Calculated properties

PBEsol+D3(BJ) gives a sheet of AgGaP2S6 (C2) (2 layers) an electron affinity of 4.57 eV.

DFT (r2SCAN) predicts that the Bi2Se3 (100) surface (P21/m) (21.7 Å thick film) has a γ_surf of 0.12 J/m2.

r²SCAN+D3(BJ)-ATM gives the (010) surface of RbLiCdS2 (C2/m) (6.3 Å film) (remark: doubtful: it includes the strain energy of another functional's geometry) a γ_surf of 0.56 J/m2.

DFT-PBEsol predicts that CaCu2Pd2Zn2 (Imm2) has a near-Fermi-level density of states (DOS, window half-width ≈ 0.4 eV) of 0.292 states/eV per atom and an enthalpy of mixing ΔH_mix from the I4/mmm end members CaCu4Zn2 and CaPd4Zn2 of -50.88 meV/atom.

rVV10 predicts that a neutral Sc vacancy (site 2 of 2) in Sc2GeSe4 (R3m) (28-atom cell) has a near-Fermi-level density of states (DOS, window half-width ≈ 0.4 eV) of 0.285 states/eV per atom.

optB86b-vdW predicts that CMoV (P3m1) (remark: doubtful: it includes the strain energy of another functional's geometry) has a heat of formation of -0.36 eV/atom.

HSE03 gives a two-dimensional structure of HfSeTa (P4/nmm) (1 ML) a workfunction of 4.01 eV.

DFT (r2SCAN) gives a (101) film of MgSc4Ag (about 13 Å thick, with Zr for the outermost Sc) a near-Fermi-level density of states (DOS, window half-width ≈ 0.2 eV) of 1.219 states/eV per atom.